DFT results

- CoSi2 (Fm-3m, cubic), brittle cleavage on a (111) plane containing an interstitial carbon layer, fluorite lattice, C sheet at 2.05 per nm² = 1 per 4 2D primitive cells, neutral cell, interplanar spacing at the cut 1.53 Å, Si termination on both cleaved faces: r2SCAN (remark: not checked against measurements) change in the rigid work of separation per C atom (from the pure crystal's) -0.44 eV, peak traction (in rigid separation) 29.5 GPa, relative change in the peak traction (from the pure crystal's) -4.1 %